| compound | system | functional | remark | thermochemical threshold energy at 0 K [eV] |
|---|---|---|---|---|
| the gas-phase dissociative ionization e⁻ + LaH(NMe2)2 → La(NMe2)2⁺ + H + 2 e⁻ | - | PBE0-D3(BJ)//ωB97X-D3(BJ) | not checked against measurements | 7.40 |
| the gas-phase dissociative electron attachment e⁻ + Co(acac)(C2H4) → Co(C2H4) + acac⁻ | acac: acetylacetonato | ωB97M-V//ωB97X-D3(BJ) | not checked against measurements; a ground state's spin is unsure; spin-contaminated | 1.97 |
| gas-phase Cr(CO)5⁺ production via e⁻ + Cr(CO)5(NH3) → Cr(CO)5⁺ + NH3 + 2e⁻ | - | B2GP-PLYP-D3(BJ)//ωB97X-D3(BJ) | not checked against measurements; the double hybrid and the other functionals disagree; a ground state's spin is unsure | 10.27 |
| gas-phase ion-pair formation e⁻ + AlH2(NMe2) → AlH2⁻ + NMe2⁺ (rearranged) + e⁻ | - | r2SCAN-D4//ωB97X-D3(BJ) | not checked against measurements | 8.83 |